First-principles data

the Mo Σ19(116) GB with interstitial C at site 1 was studied in PET-MAD (a learned potential), where its segregation energy per defect equals -2.17 eV, its grain boundary energy equals 0.736 J m-2 and its GB excess volume equals 0.283 Å.
a Σ17(530) grain boundary in Cu with S for its roomy atom and its tight atom taken out was studied in PET-MAD (a learned potential), where its segregation energy per defect equals -0.741 eV and its GB excess volume equals 0.684 Å.
a Σ5(310) grain boundary in Mo with S in hole 3 was studied in PET-MAD (a learned potential), where its segregation energy per defect equals -2.58 eV, its grain boundary energy equals -0.993 J m-2 and its GB excess volume equals 0.749 Å.
a Σ3(111) grain boundary in Mo with O in hole 1 and S in hole 3 and its roomy atom taken out and C for its tight atom was studied in PET-MAD (a learned potential), where its segregation energy per defect equals -1.51 eV, its grain boundary energy equals -1.35 J m-2 and its GB excess volume equals 1.72 Å.
Within r2SCAN meta-GGA, a Σ27(552) molybdenum grain boundary with carbon segregated to interstitial position 2 and sulfur to the tight substitutional position is found to have a segregation energy per defect of -2.43 eV, a grain boundary energy of 0.138 J m-2, a GB excess volume of 0.688 Å and a specific resistance of 1.084 fΩ m².
Within PET-MAD (a learned potential), a (10-13) grain boundary in Ru with O at interstitial sites 1 and 2 is found to have a segregation energy per defect of -0.536 eV, a grain boundary energy of -0.148 J m-2 and a GB excess volume of 0.597 Å.
Within LDA (VASP, on a learned potential's structure, mesh ang: 40), a Σ3(112) grain boundary in Mo with O for its roomy atom, in a 2-fold cell is found to have a segregation energy per defect of -0.174 eV.
Within PET-MAD (a learned potential), a (10-11) grain boundary in Ru with O in hole 1 and S for its roomy atom is found to have a segregation energy per defect of -1.16 eV, a grain boundary energy of -2.41 J m-2 and a GB excess volume of 1.83 Å.